{"formula": "HBr-treated amorphous InGaZnO4 (bare before treatment, 6.0 HBr/nm² adsorbed)", "case": "reaction HBr(g) → HBr(surface, split or whole), in-plane supercell area: 1.16 nm2", "xc": "RPBE//r2SCAN+rVV10", "remark": "not checked against measurements; a rebuilt layer, which a real surface needn't reach; one patch of a glass that a learned potential made", "mean reaction energy (from zero up to this coverage) [eV]": -1.35, "mean reaction energy (from 3.4 per nm² up to this coverage) [eV]": -0.85}
{"formula": "gas-phase dissociative electron attachment e⁻ + WO2Me → W(O)Me⁻ + O", "xc": "PBE0-D3(BJ)//ωB97X-D3(BJ)", "remark": "not checked against measurements", "thermochemical threshold energy at 0 K [eV]": 6.09}
{"formula": "the gas-phase ion-pair formation e⁻ + Ti(MeCp)Br3 → TiBr3⁻ + MeCp⁺ + e⁻", "xc": "PBE0-D3(BJ)//ωB97X-D3(BJ)", "remark": "not checked against measurements; a ground state's spin is unsure", "thermochemical threshold energy at 0 K [eV]": 8.81}
{"formula": "substrate-free HfO2 film 5 cation layers thick, cut parallel to the (112) plane of the tetragonal P42/nmc crystal", "case": "indexing cell: 3.6 × 3.6 × 5.2 Å, adsorbates: none, symmetry: constrained", "xc": "r2SCAN+rVV10", "remark": "not checked against measurements; keeps its phase only while its symmetry is held", "surface stress along the cell's 5.04 Å edge (positive if tensile) [N/m]": -1.53, "surface stress perpendicular to the cell's 5.04 Å edge (positive if tensile) [N/m]": 6.96, "magnitude of the shear surface stress along the cell's 5.04 Å edge [N/m]": 0.01}